Calculations on the gas-phase dissociative ionization e⁻ + Co(CO)(NO)(py) → Co(NO)(py) + CO⁺ + 2 e⁻ (py: pyridine) with r2SCAN-D4//ωB97X-D3(BJ) (remark: not checked against measurements; the double hybrid and the other functionals disagree) yield a reaction threshold energy from thermochemistry at 0 K of 14.77 eV.
With r2SCAN-D4//ωB97X-D3(BJ), we obtain for the gas-phase ion-pair formation e⁻ + SiCl3(hmds) → SiCl3⁻ + hmds⁺ (rearranged) + e⁻ (hmds: bis(trimethylsilyl)amido) (remark: not checked against measurements) a reaction threshold energy from thermochemistry at 0 K of 7.50 eV.